1. Ga-Zn-O in the amorphous phase (Ga:Zn at. ratio 5:1), Ga atom (bonded to 4 O; 1.81 Å from the defect) at an O vacancy (charge +2; the missing O was bonded to 2 Ga and 1 Zn; nearest metals Ga at 1.8 Å, Zn at 2.4 Å, Ga at 2.5 Å, Ga at 3.2 Å and Ga at 3.5 Å): DFT-r2SCAN (remark: not checked against measurements; a learned potential made the glass; without the cell's charged background, about 0.2 eV higher per unit of positive charge; with the core hole its sign may differ) ΔEB(Ga 1s, initial state) with respect to the pristine-film Ga average 0.68 eV, initial-state Ga 1s core-level shift (CLS) from the same atom's binding energy in the pristine structure 0.45 eV
2. Ga-Zn-O in the amorphous phase (Ga:Zn at. ratio 1:2), Ga atom (bonded to 4 O; 2.94 Å from the defect) at interstitial H (charge +1; as a hydroxyl; nearest metals Zn at 2.3 Å, Zn at 2.5 Å, Ga at 2.6 Å, Zn at 2.8 Å and Ga at 2.9 Å): DFT-r2SCAN (remark: not checked against measurements; a learned potential made the glass; includes a lasting rearrangement of the glass; without the cell's charged background, about 0.2 eV higher per unit of positive charge; with the core hole its sign may differ) ΔEB(Ga 1s, initial state) with respect to the pristine-film Ga average 0.28 eV, initial-state Ga 1s core-level shift (CLS) from the same atom's binding energy in the pristine structure 0.04 eV
3. amorphous oxide with a metal composition of In:Ga:Zn = 1:4:1, Ga atom (bonded to 5 O; 2.80 Å from the defect) at interstitial H (charge +1; as a hydroxyl; nearest metals Ga at 2.5 Å, Ga at 2.5 Å, Ga at 2.8 Å, Ga at 2.8 Å and In at 3.0 Å): DFT-r2SCAN (remark: not checked against measurements; a learned potential made the glass; without the cell's charged background, about 0.2 eV higher per unit of positive charge; with the core hole its sign may differ) ΔEB(Ga 1s, initial state) with respect to the pristine-film Ga average 0.06 eV, initial-state Ga 1s core-level shift (CLS) from the same atom's binding energy in the pristine structure 0.14 eV
4. amorphous Ga2O3, Ga atom (bonded to 4 O; 2.88 Å from the defect) at interstitial H (charge +1; as a hydroxyl; nearest metals Ga at 2.3 Å, Ga at 2.4 Å, Ga at 2.4 Å, Ga at 2.5 Å and Ga at 2.9 Å): DFT-r2SCAN (remark: not checked against measurements; a learned potential made the glass; without the cell's charged background, about 0.2 eV higher per unit of positive charge; with the core hole its sign may differ) ΔEB(Ga 1s, initial state) with respect to the pristine-film Ga average 0.51 eV, initial-state Ga 1s core-level shift (CLS) from the same atom's binding energy in the pristine structure 0.20 eV
5. amorphous oxide with a metal composition of In:Ga:Zn = 1:2:1, Ga atom (bonded to 5 O; 2.60 Å from the defect) at an O vacancy (charge +2; the missing O was bonded to 1 In and 3 Ga; nearest metals In at 2.0 Å, Ga at 2.3 Å, Ga at 2.3 Å, Ga at 2.6 Å and Ga at 3.4 Å): DFT-r2SCAN (remark: not checked against measurements; a learned potential made the glass; includes a lasting rearrangement of the glass; without the cell's charged background, about 0.2 eV higher per unit of positive charge; with the core hole its sign may differ) ΔEB(Ga 1s, initial state) with respect to the pristine-film Ga average 0.39 eV, initial-state Ga 1s core-level shift (CLS) from the same atom's binding energy in the pristine structure 0.12 eV
6. amorphous oxide with a metal composition of In:Ga:Zn = 5:1:3, Ga atom (bonded to 4 O; 3.57 Å from the defect) at an O vacancy with one H 2.5 Å away (charge -1; as H on metal; the missing O was bonded to 2 In, 1 Ga and 1 Zn; the metals nearest to the vacant site are In at 1.8 Å, In at 1.9 Å, In at 2.7 Å, In at 3.3 Å and Ga at 3.6 Å): DFT-r2SCAN (remark: not checked against measurements; a learned potential made the glass; it may ionize in a larger cell; metals trap two of the electrons, and in HSE06 such forms are almost never as stable as charge +1; without the cell's charged background, about 0.2 eV higher per unit of positive charge; with the core hole its sign may differ) ΔEB(Ga 1s, initial state) with respect to the pristine-film Ga average -0.22 eV, initial-state Ga 1s core-level shift (CLS) from the same atom's binding energy in the pristine structure -0.08 eV
7. amorphous oxide with a metal composition of In:Ga:Zn = 1:1:2, Ga atom (with a share of the trapped electrons; neighbours O at 1.82, 1.87 and 1.91 Å; nearest metal Ga at 2.54 Å; 1.75 Å from the defect) at an O vacancy (charge 0; the missing O was bonded to 2 Ga and 1 Zn; nearest metals Ga at 1.5 Å, Ga at 1.7 Å, Zn at 2.0 Å, Zn at 3.5 Å and Ga at 3.6 Å): DFT-r2SCAN (remark: not checked against measurements; a learned potential made the glass; with the core hole its sign may differ) ΔEB(Ga 1s, initial state) with respect to the pristine-film Ga average 0.09 eV, initial-state Ga 1s core-level shift (CLS) from the same atom's binding energy in the pristine structure 0.35 eV
8. Ga-Zn-O in the amorphous phase (Ga:Zn at. ratio 1:1), Ga atom (bonded to 5 O; 2.70 Å from the defect) at interstitial H (charge +1; as a hydroxyl; nearest metals Zn at 2.4 Å, Zn at 2.4 Å, Zn at 2.4 Å, Zn at 2.7 Å and Ga at 2.7 Å): DFT-r2SCAN (remark: not checked against measurements; a learned potential made the glass; without the cell's charged background, about 0.2 eV higher per unit of positive charge; with the core hole its sign may differ) ΔEB(Ga 1s, initial state) with respect to the pristine-film Ga average 0.15 eV, initial-state Ga 1s core-level shift (CLS) from the same atom's binding energy in the pristine structure 0.06 eV
9. amorphous oxide with a metal composition of In:Ga:Zn = 2:3:1, Ga atom (neighbours O at 1.91, 1.92 and 2.04 Å; H at 1.53 Å; nearest metal Ga at 3.15 Å; 1.53 Å from the defect) at an O vacancy with one H 2.5 Å away (charge -1; as H on metal; the missing O was bonded to 2 Ga and 1 Zn; the metals nearest to the vacant site are Ga at 1.4 Å, Zn at 1.6 Å, Ga at 2.9 Å, Ga at 3.4 Å and Zn at 3.4 Å): DFT-r2SCAN (remark: not checked against measurements; a learned potential made the glass; metals trap two of the electrons, and in HSE06 such forms are almost never as stable as charge +1; without the cell's charged background, about 0.2 eV higher per unit of positive charge; with the core hole its sign may differ) ΔEB(Ga 1s, initial state) with respect to the pristine-film Ga average 0.37 eV, initial-state Ga 1s core-level shift (CLS) from the same atom's binding energy in the pristine structure -0.04 eV
10. amorphous oxide with a metal composition of In:Ga:Zn = 3:2:1, Ga atom (bonded to 4 O; 2.95 Å from the defect) (the lower in shift of 2 such) at an O vacancy (charge +2; the missing O was bonded to 1 In and 2 Ga; nearest metals Ga at 1.7 Å, In at 2.3 Å, Ga at 2.9 Å, Ga at 3.0 Å and In at 3.5 Å): DFT-r2SCAN (remark: not checked against measurements; a learned potential made the glass; without the cell's charged background, about 0.2 eV higher per unit of positive charge; with the core hole its sign may differ) ΔEB(Ga 1s, initial state) with respect to the pristine-film Ga average -0.05 eV, initial-state Ga 1s core-level shift (CLS) from the same atom's binding energy in the pristine structure 0.02 eV
11. In-Ga-O in the amorphous phase (In:Ga at. ratio 1:1), Ga atom (bonded to 4 O; 2.34 Å from the defect) at two interstitial H from a split H2 (charge 0; as one H on metal and a hydroxyl; the metals nearest to either H are In at 1.8 Å, Ga at 2.3 Å, In at 2.7 Å, In at 2.7 Å and In at 2.8 Å): DFT-r2SCAN (remark: not checked against measurements; a learned potential made the glass; with the core hole its sign may differ) ΔEB(Ga 1s, initial state) with respect to the pristine-film Ga average -0.36 eV, initial-state Ga 1s core-level shift (CLS) from the same atom's binding energy in the pristine structure -0.08 eV
12. Ga-Zn-O in the amorphous phase (Ga:Zn at. ratio 2:1), Ga atom (bonded to 4 O; 3.50 Å from the defect) at interstitial H (charge -1; as a hydroxyl; nearest metals Ga at 2.5 Å, Zn at 2.5 Å, Zn at 2.5 Å, Ga at 3.0 Å and Ga at 3.0 Å): DFT-r2SCAN (remark: not checked against measurements; a learned potential made the glass; metals trap two of the electrons; includes a lasting rearrangement of the glass; without the cell's charged background, about 0.2 eV higher per unit of positive charge; with the core hole its sign may differ) ΔEB(Ga 1s, initial state) with respect to the pristine-film Ga average -0.12 eV, initial-state Ga 1s core-level shift (CLS) from the same atom's binding energy in the pristine structure 0.07 eV
13. In-Ga-O in the amorphous phase (In:Ga at. ratio 1:2), Ga atom (bonded to 4 O; 3.63 Å from the defect) at an O vacancy holding one H (charge -1; as H on metal; the missing O was bonded to 2 Ga; nearest metals Ga at 1.4 Å, Ga at 1.7 Å, Ga at 2.6 Å, In at 2.9 Å and In at 3.5 Å): DFT-r2SCAN (remark: not checked against measurements; a learned potential made the glass; metals trap two of the electrons, and in HSE06 such forms are almost never as stable as charge +1; without the cell's charged background, about 0.2 eV higher per unit of positive charge; with the core hole its sign may differ) ΔEB(Ga 1s, initial state) with respect to the pristine-film Ga average 0.43 eV, initial-state Ga 1s core-level shift (CLS) from the same atom's binding energy in the pristine structure 0.08 eV
14. In-Ga-O in the amorphous phase (In:Ga at. ratio 1:5), Ga atom (bonded to 4 O; 3.63 Å from the defect) at an O vacancy holding one H (charge +1; as H on metal; the missing O was bonded to 3 Ga; nearest metals Ga at 1.5 Å, Ga at 1.9 Å, Ga at 3.4 Å, Ga at 3.6 Å and Ga at 3.6 Å): DFT-r2SCAN (remark: not checked against measurements; a learned potential made the glass; includes a lasting rearrangement of the glass; without the cell's charged background, about 0.2 eV higher per unit of positive charge; with the core hole its sign may differ) ΔEB(Ga 1s, initial state) with respect to the pristine-film Ga average 0.14 eV, initial-state Ga 1s core-level shift (CLS) from the same atom's binding energy in the pristine structure -0.11 eV
15. In-Ga-O in the amorphous phase (In:Ga at. ratio 2:1), Ga atom (bonded to 4 O; 3.57 Å from the defect) at interstitial H (charge -1; as H on metal; nearest metals In at 1.8 Å, In at 2.0 Å, Ga at 2.4 Å, Ga at 3.3 Å and Ga at 3.6 Å): DFT-r2SCAN (remark: not checked against measurements; a learned potential made the glass; usually not the lowest form at this charge; without the cell's charged background, about 0.2 eV higher per unit of positive charge; with the core hole its sign may differ) ΔEB(Ga 1s, initial state) with respect to the pristine-film Ga average 0.34 eV, initial-state Ga 1s core-level shift (CLS) from the same atom's binding energy in the pristine structure 0.34 eV
16. InGaZnO4 quenched into the amorphous state at 3 K ps⁻¹, Ga atom (with a share of the trapped electrons; neighbours O at 1.93, 2.03, 2.03 and 2.07 Å; nearest metal Ga at 2.60 Å; 1.21 Å from the defect) at an O vacancy with one H 3.7 Å away (charge -1; as H on metal; the missing O was bonded to 1 In, 1 Ga and 2 Zn; the metals nearest to the vacant site are Ga at 1.2 Å, Ga at 1.7 Å, Ga at 2.8 Å, Zn at 3.0 Å and In at 3.3 Å): DFT-r2SCAN (remark: not checked against measurements; a learned potential made the glass; it may ionize in a larger cell; metals trap two of the electrons, and in HSE06 such forms are almost never as stable as charge +1; without the cell's charged background, about 0.2 eV higher per unit of positive charge; with the core hole its sign may differ) ΔEB(Ga 1s, initial state) with respect to the pristine-film Ga average 0.08 eV, initial-state Ga 1s core-level shift (CLS) from the same atom's binding energy in the pristine structure 0.01 eV
17. amorphous oxide with a metal composition of In:Ga:Zn = 1:3:2, Ga atom (with a share of the trapped electrons; neighbours O at 1.87, 1.88 and 1.92 Å; nearest metal Ga at 2.39 Å; 1.69 Å from the defect) at an O vacancy (charge 0; the missing O was bonded to 2 Ga and 1 Zn; nearest metals Ga at 1.7 Å, Ga at 1.7 Å, Zn at 2.8 Å, Ga at 3.2 Å and Ga at 3.3 Å): DFT-r2SCAN (remark: not checked against measurements; a learned potential made the glass; with the core hole its sign may differ) ΔEB(Ga 1s, initial state) with respect to the pristine-film Ga average 0.21 eV, initial-state Ga 1s core-level shift (CLS) from the same atom's binding energy in the pristine structure 0.17 eV
18. amorphous oxide with a metal composition of In:Ga:Zn = 2:1:2, Ga atom (bonded to 4 O; 3.82 Å from the defect) at interstitial H (charge -1; as a hydroxyl; nearest metals Zn at 2.4 Å, In at 2.5 Å, Zn at 2.7 Å, In at 2.9 Å and In at 3.0 Å): DFT-r2SCAN (remark: not checked against measurements; a learned potential made the glass; it may ionize in a larger cell; metals trap two of the electrons, and in HSE06 such forms are almost never as stable as charge +1; without the cell's charged background, about 0.2 eV higher per unit of positive charge; with the core hole its sign may differ) ΔEB(Ga 1s, initial state) with respect to the pristine-film Ga average -0.27 eV, initial-state Ga 1s core-level shift (CLS) from the same atom's binding energy in the pristine structure -0.37 eV